Simulation summary

We ran BEEF-vdW on RhCuZn4 (C2/m) and found that its mean atomic volume is 14.1 Å3/atom.
When Na<sub>2</sub>Mo<sub>2</sub>O<sub>7</sub> (P-1) is calculated with SevenNet-0 (machine-learned potential), the mean atomic volume is 15.1 Å3/atom.
When C10H6Br2AgI4N2 (P-1) is calculated with DFT-LDA, the mean atomic volume is 17.0 Å3/atom.
When CdPbHg<sub>6</sub>Se<sub>8</sub> (Pm) is calculated with r2SCAN meta-GGA, the mean atomic volume is 30.7 Å3/atom.